Relaxed structures from a DFT study of the gas-phase reaction MoCp2 + Si(NH2)(OSiH3)3 → MoH(NHSi(OSiH3)3)Cp2; second reactant: a molecular model of an amino group on oxide, surface modeled: silicon oxynitride

They can include metastable forms and fragments. Learned potentials proposed many of the starting structures.

A free molecule (10 C, 21 H, 1 Mo, 1 N, 3 O and 4 Si atoms, singlet), relaxed in ωB97X-D3(BJ):
40
pbc="F F F"
Mo 0.708 0.775 1.305
C 2.254 -0.86 0.736
H 2.396 -1.203 -0.286
C 2.896 0.26 1.356
H 3.661 0.888 0.904
C 2.401 0.336 2.694
H 2.739 1.03 3.458
C 1.441 -0.719 2.893
H 0.91 -0.952 3.814
C 1.391 -1.454 1.685
H 0.721 -2.282 1.47
C -0.483 2.314 2.547
H -0.996 2.089 3.48
C -1.063 2.348 1.257
H -2.073 2.031 1.01
C -0.081 2.716 0.31
H -0.236 2.802 -0.762
C 1.146 2.961 1.008
H 2.07 3.325 0.566
C 0.888 2.723 2.392
H 1.59 2.887 3.205
H 0.878 0.669 -0.344
N -0.987 -0.351 0.796
H -1.578 -0.667 1.549
Si -1.209 -1.014 -0.708
O -1.185 0.076 -1.943
Si -0.096 0.566 -3.055
H -0.673 0.401 -4.413
H 0.226 2.004 -2.858
H 1.165 -0.218 -2.969
O -0.064 -2.143 -1.088
Si 0.125 -3.137 -2.372
H -0.481 -2.543 -3.595
H -0.517 -4.453 -2.114
H 1.578 -3.344 -2.6
O -2.665 -1.769 -0.834
Si -3.904 -1.561 -1.884
H -3.464 -1.807 -3.283
H -4.461 -0.185 -1.792
H -4.968 -2.536 -1.534

The reactants' complex (10 C, 21 H, 1 Mo, 1 N, 3 O and 4 Si atoms, triplet), relaxed in ωB97X-D3(BJ):
40
pbc="F F F"
Mo -1.39 0.887 1.566
C -0.982 2.935 0.554
H -1.121 3.135 -0.509
C -1.983 3.057 1.569
H -3.008 3.392 1.419
C -1.372 2.728 2.83
H -1.844 2.79 3.81
C 0.002 2.404 2.57
H 0.748 2.123 3.313
C 0.233 2.537 1.172
H 1.173 2.348 0.654
C -1.078 -1.386 1.07
H -0.147 -1.787 0.671
C -2.166 -0.88 0.304
H -2.226 -0.878 -0.784
C -3.173 -0.424 1.219
H -4.154 -0.036 0.948
C -2.69 -0.652 2.554
H -3.236 -0.467 3.478
C -1.392 -1.246 2.448
H -0.75 -1.539 3.278
N 0.371 0.716 -1.889
H -0.244 0.921 -1.111
H 0.102 1.219 -2.721
Si 1.02 -0.847 -2.033
O 1.987 -0.878 -3.343
Si 3.406 -0.158 -3.743
H 4.054 -0.956 -4.81
H 3.159 1.222 -4.236
H 4.299 -0.094 -2.555
O 1.869 -1.205 -0.687
Si 2.79 -0.425 0.424
H 3.129 0.946 -0.034
H 2.046 -0.341 1.707
H 4.04 -1.199 0.627
O -0.092 -2.017 -2.206
Si -0.293 -3.622 -1.94
H 0.362 -4.024 -0.669
H 0.297 -4.401 -3.059
H -1.748 -3.895 -1.859
